- ordered Zr0.25Ti0.75O2 in P2, monoclinic, +1.6% strain along [001], no Poisson relaxation: GFN1-xTB (tight binding) (remark: doubtful) conduction-band effective mass 4.23 mₑ
- orthorhombic ZnSiN2 in Pna21: LDA conduction-band effective mass 0.39 mₑ